Task: estimate the MACE-MPA-0 (machine-learned potential) result for half-Heusler ScPdSb (F-43m).
Answer: isotropic shear modulus μ (Hill approximation) 35.21 GPa, isotropic Young's modulus in the Voigt–Reuss–Hill (VRH) scheme 94.14 GPa, C11 127.8 GPa, C12 80.25 GPa, C44 45.81 GPa and ν (Hill average) 0.337

Q: What does PBE give for LiCuO2 (C2/m, #12)?
A: The isotropic shear modulus μ (Hill approximation) is 39.07 GPa, the isotropic Young's modulus in the Voigt–Reuss–Hill (VRH) scheme is 100.7 GPa, the ν (Hill average) is 0.288, the aggregate compressional wave velocity VP is 5.508 km/s, the aggregate shear-wave velocity VS is 3.003 km/s and the Debye temperature derived from elastic moduli is 465.7 K.